Relaxed structures from a DFT study of Al(C2H5)2(acac) adsorbed on Al-terminated Ni2Al3(10-11)

They can include metastable forms and reference structures, such as a clean host or a free molecule. Learned potentials proposed many of the starting structures, and made any amorphous part.

A slab (Al97C9H17Ni48O2), relaxed in rev-vdW-DF2 with the first 80 atoms held:
173
Lattice="14.4624 0 0 -5.5086 13.3723 0 0 0 27.5" pbc="T T F"
Al 3.022 0.398 6
Al 11.372 2.069 6
Al 5.26 3.741 6
Al -0.852 5.412 6
Al 7.498 7.084 6
Al 1.386 8.755 6
Al 9.737 10.427 6
Al 3.625 12.099 6
Al 5.679 1.039 6.107
Al 8.526 1.554 6.054
Al -0.432 2.711 6.107
Al 2.414 3.226 6.054
Al 7.918 4.382 6.107
Al 10.764 4.897 6.054
Al 1.806 6.054 6.107
Al 4.652 6.569 6.054
Al 10.156 7.725 6.107
Al -1.46 8.24 6.054
Al 4.044 9.397 6.107
Al 6.891 9.912 6.054
Al -2.068 11.068 6.107
Al 0.779 11.583 6.054
Al 6.283 12.74 6.107
Al -5.333 13.255 6.054
Ni 1.365 1.507 7.418
Ni 9.716 3.178 7.418
Ni 3.604 4.85 7.418
Ni -2.508 6.521 7.418
Ni 5.842 8.193 7.418
Ni -0.27 9.864 7.418
Ni 8.081 11.536 7.418
Ni 1.969 13.207 7.418
Ni 10.133 0.478 7.528
Ni 4.022 2.149 7.528
Ni 12.372 3.821 7.528
Ni 6.26 5.492 7.528
Ni 0.148 7.164 7.528
Ni 8.498 8.835 7.528
Ni 2.386 10.507 7.528
Ni -3.725 12.178 7.528
Al 5.819 0.945 8.839
Al -0.292 2.617 8.839
Al 8.058 4.288 8.839
Al 1.946 5.96 8.839
Al 10.296 7.631 8.839
Al 4.184 9.303 8.839
Al -1.928 10.974 8.839
Al 6.423 12.646 8.839
Al 2.973 0.43 8.892
Al 8.477 1.587 8.946
Al 11.324 2.102 8.892
Al 2.365 3.258 8.946
Al 5.212 3.773 8.892
Al 10.716 4.929 8.946
Al -0.9 5.445 8.892
Al 4.604 6.601 8.946
Al 7.45 7.116 8.892
Al -1.508 8.273 8.946
Al 1.338 8.788 8.892
Al 6.843 9.944 8.946
Al 9.689 10.459 8.892
Al 0.73 11.616 8.946
Al 3.577 12.131 8.892
Al -5.381 13.287 8.946
Ni 10.275 0.383 10.257
Ni 4.163 2.054 10.257
Ni 12.514 3.726 10.257
Ni 6.402 5.397 10.257
Ni 0.29 7.069 10.257
Ni 8.64 8.74 10.257
Ni 2.529 10.412 10.257
Ni -3.583 12.083 10.257
Ni 12.932 1.025 10.366
Ni 6.82 2.696 10.366
Ni 0.708 4.368 10.366
Ni 9.058 6.04 10.366
Ni 2.946 7.711 10.366
Ni -3.166 9.383 10.366
Ni 5.185 11.054 10.366
Ni -0.927 12.726 10.366
Al 8.588 1.502 11.648
Al 2.483 3.18 11.629
Al 4.745 6.523 11.641
Al -1.378 8.2 11.638
Al 6.966 9.855 11.634
Al 2.919 0.47 11.738
Al 5.786 0.972 11.748
Al -0.331 2.644 11.727
Al 8.014 4.304 11.746
Al 10.847 4.837 11.654
Al 1.923 5.974 11.697
Al 10.283 7.652 11.722
Al 1.295 8.807 11.748
Al 4.141 9.338 11.743
Al 0.872 11.525 11.696
Al 3.533 12.174 11.748
Al 6.403 12.653 11.7
Al -5.253 13.196 11.659
Al 11.282 2.118 11.779
Al 5.169 3.809 11.758
Al -0.935 5.477 11.779
Al 7.426 7.138 11.779
Al 9.641 10.474 11.777
Al -1.969 11.004 11.754
Ni 13.088 0.911 13.187
Ni 0.892 4.25 13.219
Ni 9.235 5.924 13.201
Ni 3.129 7.596 13.171
Ni -0.308 9.927 13.245
Ni 5.374 10.914 13.209
Ni -0.778 12.636 13.188
Ni 1.272 1.564 13.253
Ni 7.002 2.548 13.283
Ni 9.637 3.22 13.283
Ni 3.508 4.931 13.25
Ni -2.591 6.581 13.29
Ni 5.789 8.236 13.27
Ni -2.956 9.266 13.252
Ni 7.985 11.603 13.269
Ni 1.849 13.237 13.32
Al 2.977 0.337 14.443
Al 8.87 1.284 14.388
Al 2.752 3.004 14.356
Al 5.287 3.776 14.441
Al 10.993 4.742 14.45
Al 1.687 6.164 14.432
Al 4.88 6.414 14.441
Al -1.081 8.026 14.374
Al 1.492 8.863 14.427
Al 7.242 9.701 14.4
Al 3.534 11.934 14.406
Al 6.121 12.817 14.429
Al 11.421 2.096 14.497
Al -0.454 2.719 14.507
Al 7.893 4.393 14.524
Al -0.86 5.355 14.491
Al 7.501 7.021 14.495
Al 10.054 7.818 14.466
Al 4.082 9.358 14.544
Al 9.829 10.52 14.47
Al -5.136 13.125 14.468
Al 5.602 1.073 14.605
Al -1.971 11.033 14.604
Al 0.847 11.501 14.669
O 5.332 0.866 16.511
O 0.282 11.64 16.46
H 8.521 0.737 16.581
C -1.182 11.4 16.56
C 3.962 0.564 16.78
C -1.923 12.612 16.901
H 3.405 2.635 17.02
H -0.937 9.314 17.078
H 3.829 11.78 17.296
H -2.933 12.442 17.284
C 3.241 1.661 17.508
C -1.432 10.214 17.479
C 8.228 0.288 17.556
H 2.161 1.462 17.559
H -2.51 10.005 17.554
Al 0.838 13.046 17.57
C 3.782 12.641 17.986
H 4.795 13.075 18.031
H 8.239 1.145 18.258
H 3.633 1.74 18.538
H -1.037 10.393 18.493
H 3.555 12.23 18.984
H -0.955 12.708 19.446
C 0.142 12.834 19.414
H 0.546 11.882 19.809
H 5.692 1.583 20.009
C 6.064 0.606 20.359
H 7.158 0.695 20.434
H 5.682 0.465 21.383

A slab (Al97C9H17Ni48O2), relaxed in rev-vdW-DF2 with the first 80 atoms held:
173
Lattice="14.4624 0 0 -5.5086 13.3723 0 0 0 27.5" pbc="T T F"
Al 3.022 0.398 6
Al 11.372 2.069 6
Al 5.26 3.741 6
Al -0.852 5.412 6
Al 7.498 7.084 6
Al 1.386 8.755 6
Al 9.737 10.427 6
Al 3.625 12.099 6
Al 5.679 1.039 6.107
Al 8.526 1.554 6.054
Al -0.432 2.711 6.107
Al 2.414 3.226 6.054
Al 7.918 4.382 6.107
Al 10.764 4.897 6.054
Al 1.806 6.054 6.107
Al 4.652 6.569 6.054
Al 10.156 7.725 6.107
Al -1.46 8.24 6.054
Al 4.044 9.397 6.107
Al 6.891 9.912 6.054
Al -2.068 11.068 6.107
Al 0.779 11.583 6.054
Al 6.283 12.74 6.107
Al -5.333 13.255 6.054
Ni 1.365 1.507 7.418
Ni 9.716 3.178 7.418
Ni 3.604 4.85 7.418
Ni -2.508 6.521 7.418
Ni 5.842 8.193 7.418
Ni -0.27 9.864 7.418
Ni 8.081 11.536 7.418
Ni 1.969 13.207 7.418
Ni 10.133 0.478 7.528
Ni 4.022 2.149 7.528
Ni 12.372 3.821 7.528
Ni 6.26 5.492 7.528
Ni 0.148 7.164 7.528
Ni 8.498 8.835 7.528
Ni 2.386 10.507 7.528
Ni -3.725 12.178 7.528
Al 5.819 0.945 8.839
Al -0.292 2.617 8.839
Al 8.058 4.288 8.839
Al 1.946 5.96 8.839
Al 10.296 7.631 8.839
Al 4.184 9.303 8.839
Al -1.928 10.974 8.839
Al 6.423 12.646 8.839
Al 2.973 0.43 8.892
Al 8.477 1.587 8.946
Al 11.324 2.102 8.892
Al 2.365 3.258 8.946
Al 5.212 3.773 8.892
Al 10.716 4.929 8.946
Al -0.9 5.445 8.892
Al 4.604 6.601 8.946
Al 7.45 7.116 8.892
Al -1.508 8.273 8.946
Al 1.338 8.788 8.892
Al 6.843 9.944 8.946
Al 9.689 10.459 8.892
Al 0.73 11.616 8.946
Al 3.577 12.131 8.892
Al -5.381 13.287 8.946
Ni 10.275 0.383 10.257
Ni 4.163 2.054 10.257
Ni 12.514 3.726 10.257
Ni 6.402 5.397 10.257
Ni 0.29 7.069 10.257
Ni 8.64 8.74 10.257
Ni 2.529 10.412 10.257
Ni -3.583 12.083 10.257
Ni 12.932 1.025 10.366
Ni 6.82 2.696 10.366
Ni 0.708 4.368 10.366
Ni 9.058 6.04 10.366
Ni 2.946 7.711 10.366
Ni -3.166 9.383 10.366
Ni 5.185 11.054 10.366
Ni -0.927 12.726 10.366
Al 2.495 3.178 11.635
Al 10.836 4.858 11.65
Al 4.73 6.5 11.641
Al 6.959 9.865 11.629
Al 0.847 11.523 11.638
Al 5.795 0.95 11.722
Al 8.613 1.5 11.654
Al -0.305 2.632 11.699
Al 8.027 4.323 11.746
Al -0.959 5.469 11.744
Al 1.897 5.987 11.742
Al 10.259 7.651 11.748
Al -1.369 8.177 11.697
Al 1.304 8.821 11.749
Al 4.163 9.319 11.697
Al 9.631 10.494 11.739
Al 6.383 12.671 11.727
Al -5.248 13.203 11.658
Al 2.942 0.468 11.777
Al 11.293 2.133 11.78
Al 5.182 3.787 11.779
Al 7.4 7.142 11.758
Al -1.97 11.002 11.753
Al 3.534 12.151 11.779
Ni 13.097 0.922 13.186
Ni 6.994 2.578 13.201
Ni 0.908 4.247 13.212
Ni 3.123 7.586 13.17
Ni 5.731 8.251 13.249
Ni -3.026 9.279 13.188
Ni -0.343 9.877 13.246
Ni 5.364 10.929 13.219
Ni 1.267 1.57 13.268
Ni 9.647 3.235 13.283
Ni 3.544 4.883 13.269
Ni 9.264 5.927 13.281
Ni -2.58 6.622 13.323
Ni 7.993 11.6 13.253
Ni -0.74 12.576 13.252
Ni 1.883 13.261 13.29
Al 8.758 1.401 14.449
Al -0.566 2.828 14.425
Al 2.742 2.982 14.401
Al 11.144 4.683 14.394
Al -0.735 5.563 14.398
Al 4.882 6.417 14.44
Al 7.476 7.046 14.44
Al 1.327 8.615 14.429
Al 3.897 9.465 14.432
Al 7.222 9.683 14.356
Al 9.775 10.488 14.445
Al 1.121 11.315 14.374
Al 2.971 0.279 14.47
Al 5.556 1.099 14.465
Al 11.367 2.015 14.499
Al 5.319 3.763 14.495
Al 7.898 4.401 14.524
Al 1.858 6.035 14.543
Al 3.675 12.128 14.492
Al 6.267 12.757 14.507
Al -5.136 13.121 14.467
Al 10.097 7.782 14.604
Al -2.001 10.994 14.602
Al -1.357 8.213 14.673
O 10.19 8.111 16.505
O -1.696 8.684 16.466
C -2.038 10.128 16.561
H 11.436 5.226 16.655
C 9.941 9.494 16.771
C -3.441 10.347 16.898
H 7.814 9.218 17.009
H -0.469 5.388 17.066
H -0.017 10.708 17.069
H -3.672 11.346 17.281
C 8.652 9.739 17.5
C -1.037 10.818 17.474
H -1.26 11.894 17.548
C 11.871 5.671 17.579
Al -2.791 7.643 17.579
H 8.423 10.813 17.553
H -1.207 3.971 17.837
C -1.202 5.074 17.832
H 11.183 5.336 18.382
H 8.727 9.344 18.529
H -1.043 10.387 18.489
H -0.794 5.409 18.798
C -2.926 8.393 19.409
H -3.024 9.492 19.424
H 10.59 8.016 19.842
H -0.788 8.31 19.94
C -1.762 7.971 20.329
H -1.701 6.877 20.428
H -1.862 8.379 21.348
